First-principles data

ordered Ta0.5Nb0.5Au (Cmm2) by PBEsol => E_f -0.13 eV/atom
GaInLiNaS4 (I-4) by r²SCAN => E_f -1.12 eV/atom
ordered Ag2Te0.5Se2.5 (I4/m) by LDA (remark: doubtful: it includes the strain energy of another functional's geometry) => E_f -0.02 eV/atom
BaPtO3 (barium platinate) (C2/m) by vdW-DF-cx => E_f -1.78 eV/atom
CuAu5 (Cmmm) by r2SCAN+D3(BJ)-ATM => E_f -0.01 eV/atom
HgAuLi3Hf (P3m1) by vdW-DF-cx (remark: doubtful: it includes the strain energy of another functional's geometry) => E_f -0.25 eV/atom
Ru2Te3 (R-3) by AM05 (remark: doubtful: it includes the strain energy of another functional's geometry) => E_f -0.11 eV/atom
IrScY (P-62m) by PBEsol => E_f -0.73 eV/atom